Simulation summary

A (100)-oriented surface of KMnSb in P4/nmm, tetragonal (film 6.8 angstroms in thickness) was studied in PBEsol (remark: not the ground state), where its net moment equals 0.99 μB/atom.
Ru_Co (next to 1 Cu, 1 In and 6 Sb) in In₃Cu₂Co₂Sb₃ in P3m1, trigonal (1-in-6 replacement) was studied in HISS, where its density of states within about 0.4 eV of the Fermi level equals 0.306 states/eV per atom.
Within PBEsol, ordered Cd₀.₂Hg₀.₈Te in I4̄m2, tetragonal is found to have a shear modulus (Hill average) of 13.73 GPa, a Young's modulus (Hill average) of 37.16 GPa, an elastic constant C11 of 65.46 GPa, an elastic constant C12 of 25.09 GPa, an elastic constant C13 of 36.68 GPa and an elastic constant C33 of 51.16 GPa. In experiments on Cd0.2Hg0.8Te (alloy, F-43m), the Young's modulus is 48.1 GPa (single crystal, (111) face, Bridgman-grown).
Neutral Vac_As (site 4 of 4) in Al₃As₂Sb in Pm, monoclinic (supercell of 48 atoms) was studied in PBEsol (remark: doubtful), where its net spin moment of the cell equals 0.250 μB and its largest spin moment on one atom equals 0.030 μB.
Within HSE06, a (101)-oriented surface of Nb₄AlB in P4/mcc, tetragonal (film 7.7 angstroms in thickness) is found to have a work function of 3.77 eV.
MoAlN₂ in P3m1, trigonal was studied in SevenNet-l3i5 (machine-learned potential), where its volume equals 11.5 Å³/atom.
A (110)-oriented surface of IrCo₂Ga in F4̄3m, cubic (film 8.2 angstroms in thickness) was studied in PBEsol, where its theoretical band gap equals 0.00 eV.
A (010)-oriented surface of Zn₃SeTe₂ in Cc, monoclinic (film 6.3 angstroms in thickness) was studied in LDA, where its ionization energy equals 5.38 eV.